Calculated properties

According to r2SCAN, C3 Hg2 Ta4(0001) in P-3m1 has a specific surface energy of 0.52 J/m2.
At the r²SCAN+rVV10 level, the (310) surface of phoenicochroite (lead chromate oxide) (non-spin-polarized) shows a specific surface energy of 0.48 J/m2.
According to r2SCAN, Al2 Ir2 O7 Zn1(0001) in R3m (remark: may be polar) has a specific surface energy of 1.58 J/m2.
At the r2SCAN level, Ca1 Ge1 La1 Pt1(111) in Amm2 shows a specific surface energy of 0.82 J/m2.
According to r²SCAN+rVV10, La4 Sn1(121) in I4/m has a specific surface energy of 0.87 J/m2.
According to r²SCAN+rVV10, Cl1 Ga1 Te1(010) in Pnnm has a specific surface energy of 0.13 J/m2.
At the r2SCAN level, the (112) surface of TiW3 in Immm shows a specific surface energy of 3.08 J/m2.
According to PBE, the (110) surface of NiCuBe2 in Fm-3m (no spin) has a specific surface energy of 1.92 J/m2.
According to r2SCAN, Cr3Si-type Mo3Al(310) has a specific surface energy of 3.10 J/m2.
According to r²SCAN+rVV10, Ce1 H1 P1(10-11) in P6_3/mmc has a specific surface energy of 1.37 J/m2.
At the r²SCAN+rVV10 level, Li1 Pt1(310) in Pm-3m shows a specific surface energy of 1.57 J/m2.
According to r2SCAN, P1 Pt1 Sr1(101) in I4_1md has a specific surface energy of 0.96 J/m2.
At the PBE level, Pa3 U1(111) in Pm-3m shows a specific surface energy of 1.52 J/m2.
According to r2SCAN, Ag2 Pt1(10-10) in P-3m1 has a specific surface energy of 1.27 J/m2.
According to PBE, Au1 Ca1(110) in Pm-3m has a specific surface energy of 0.61 J/m2.
At the r²SCAN+rVV10 level, Cr1 N3 Th2(110) in Immm shows a specific surface energy of 1.87 J/m2.
At the r²SCAN+rVV10 level, V2CP MAX phase(10-12) shows a specific surface energy of 2.66 J/m2.
At the r²SCAN+rVV10 level, the (111) surface of Y5Th3Rh8 in Pm-3m shows a specific surface energy of 1.49 J/m2.
According to r²SCAN+rVV10, the (001) surface of NiPdO4 in P2/m (no spin) has a specific surface energy of 0.21 J/m2.
At the r²SCAN+rVV10 level, the (211) surface of Ba3PbN in Pm-3m shows a specific surface energy of 0.45 J/m2.
At the r²SCAN+rVV10 level, H1 In1 Si1 Sr1(10-11) in P-3m1 shows a specific surface energy of 0.96 J/m2.
According to r2SCAN, the (0001) surface of Eu2BeSiF2 in R3m has a specific surface energy of 0.41 J/m2.
At the r2SCAN level, the (110) surface of La3PbB in Pm-3m (remark: perhaps lowered by a distortion) shows a specific surface energy of 0.78 J/m2.
At the r²SCAN+rVV10 level, nickel disulphide(001) in C2/c (non-spin-polarized) shows a specific surface energy of 0.65 J/m2.
According to PBE, N4 Th1 Y3(01-18) in R-3m has a specific surface energy of 0.93 J/m2.
According to r²SCAN+rVV10, magnesium monoiodide(01-12) in P-3m1 has a specific surface energy of 0.19 J/m2.
At the r²SCAN+rVV10 level, Ga1 Se1 Zr1(001) in P4/nmm shows a specific surface energy of 0.54 J/m2.
According to r2SCAN, H2 Nd1 Pt2(21-31) in P6/mmm has a specific surface energy of 0.95 J/m2.
At the r²SCAN+rVV10 level, the (101) surface of LuPt2Si2 in I4/mmm shows a specific surface energy of 1.65 J/m2.
According to PBE, the (112) surface of MoPt2-type VPt2 in Immm has a specific surface energy of 2.25 J/m2.
According to r2SCAN, Pt5 Rh1 Sn2(101) in I4mm has a specific surface energy of 1.68 J/m2.
At the r2SCAN level, B1 S3 Tb1(010) in Pna2_1 shows a specific surface energy of 0.56 J/m2.